crystal  system  theory  remark  BE(Ir 4f7/2) relative to the Fermi edge with single-line experimental calibration [eV]  Ir 4f7/2 core-level shift with respect to the substrate line [eV]
(2×2) phase of fcc-site O on Ir(111) at 1/4 ML coverage  surface Ir atom (bonded to 9 Ir, and to Co of the adsorbate; 1.2 Å below the adsorbate-free surface's top heavy atom; one of 2 alike) beside reacted dicobalt hexacarbonyl tert-butylacetylene (split into C10H10Co2O4 (on Ir), CO (on Ir and O) and CO2 (with O from the slab, with no bond to the surface)), coverage = 0.98/nm2  PBEsol ΔSCF on r2SCAN+rVV10 geometries  its lab check passed, but had no case like this; other products may be lower  60.37  -0.44